DFT results

Calculations on HCO_ads on ruthenium (0001) with rev-vdW-DF2 (remark: this method missed its lab check; some starts fell apart, so it may be short-lived) yield a formation energy referenced to gas-phase CH4, H2O and H2 of 1.14 eV.